| formula | space group | case | method | remark | result |
|---|---|---|---|---|---|
| double perovskite Sr<sub>2</sub>InTaO<sub>6</sub> | - | substitutional titanium on the tantalum site (TiTa) | HSE06 hybrid DFT | - | trap level E<sub>t</sub> − E<sub>v</sub> (+/-) 1.13 eV; trap depth E<sub>c</sub> − E<sub>t</sub> (+/-) 4.72 eV; trap level E<sub>t</sub> − E<sub>v</sub> (-/2-) 5.09 eV; trap depth E<sub>c</sub> − E<sub>t</sub> (-/2-) 0.75 eV |
| YPtSi | Pnma | (001) facet, outermost layer PtSi, subsurface Y | r2SCAN meta-GGA | - | half the trace of the surface stress tensor (tensile positive) 1.7 N/m |
| 3R-CuInO<sub>2</sub> | - | substitutional fluorine on the oxygen site (FO), in the growth limit that most favours this defect | r²SCAN with HSE06 band edges | - | defect formation energy at mid-gap 1.16 eV |
| Ga0.65In0.35TaO4 | P2/c | random alloy | r2SCAN meta-GGA | - | E<sub>f</sub> -2.65 eV per atom |
| CaMg<sub>3</sub>SiN<sub>4</sub> | I4<sub>1</sub>/a | substitutional phosphorus on the silicon site (PSi), in the growth limit that most favours this defect | r²SCAN with HSE06 band edges | - | defect formation energy at mid-gap -0.25 eV |
| Sr<sub>6</sub>TiO<sub>8</sub> | Fm-3m | interstitial titanium (Ti<sub>i</sub>) | DD-RSH-CAM | - | trap level E<sub>t</sub> − E<sub>v</sub> (4+/3+) 2.96 eV; trap depth E<sub>c</sub> − E<sub>t</sub> (4+/3+) 3.28 eV; trap level E<sub>t</sub> − E<sub>v</sub> (3+/2+) 4.93 eV; trap depth E<sub>c</sub> − E<sub>t</sub> (3+/2+) 1.31 eV |
| Ba<sub>2</sub>CaC<sub>6</sub>O<sub>6</sub>N<sub>6</sub> | R-3 | (01-15) facet, outermost layer O, subsurface O and N, from the bulk band edges | r2SCAN meta-GGA | - | E<sub>vac</sub> − E<sub>VBM</sub> 6.56 eV |
| spinel Y<sub>2</sub>MgS<sub>4</sub> | Fd-3m | magnesium antisite on the yttrium site (MgY), in the growth limit that most favours this defect | r²SCAN with HSE06 band edges | - | formation energy (charge +2, Fermi level at VBM) 0.66 eV; formation energy (charge 0, Fermi level at VBM) 1.47 eV; formation energy (charge -1, Fermi level at VBM) 2.11 eV |
| Sr2CaAg2 | P4/mbm | (100) surface, ending in half a plane of Ca over Ag | r2SCAN meta-GGA | - | half the trace of the surface stress tensor (tensile positive) 0.4 N/m |
| zinc-blende GaP | - | substitutional nitrogen on the phosphorus site (NP), in the growth limit that most favours this defect | r²SCAN with HSE06 band edges | further charges may be stable | formation energy (charge 0, Fermi level at VBM) 1.33 eV; formation energy (charge -2, Fermi level at VBM) 6.20 eV |
| HfO2 | Pca21 | Fe migration by the interstitial mechanism, polar orthorhombic, charge 0, unpaired electrons: 2 | HSE06 hybrid DFT | - | migration barrier along [0 0 1] 1.53 eV |
| CrS<sub>2</sub> | P6<sub>3</sub>/mmc | - | r²SCAN+rVV10 | - | layer thickness d (between outermost atomic centres) 2.91 Å; strain ε of the layer when freed from the bulk 0.0 %; repeat distance per layer in the bulk 6.08 Å; shortest interatomic distance between layers 3.64 Å |